DFT results

| Compound | Case | Method | Result |
|---|---|---|---|
| m-hafnium oxide | V_O-Nb_Hf complex, charge -1, spin 1, on the O site with 4 Hf at a mean 2.20 Å, about C1 symmetry, nucleus: Hf with 6 O at 2.07 to 2.20 Å, 3.27 Å from the atom with the most spin | HSE06 | spin density integrated over the atom's Voronoi cell 0.036 electrons; net p-electron spin within the atom's projector augmented-wave sphere 0.001 electrons; atomic d spin population ρd (PAW sphere) 0.028 electrons |
| 4H-silicon carbide | V_C-Sc_Si complex, 4H polytype, charge -2, spin 1/2, on the hexagonal site of C and the quasi-cubic site of Si, about Cs symmetry, nucleus: Si with 4 C at 1.87 to 1.89 Å, 5.83 Å from the atom with the most spin, mean of 2 alike | DD-PBE0 on HSE06 geometries | spin density integrated over the atom's Voronoi cell 0.003 electrons |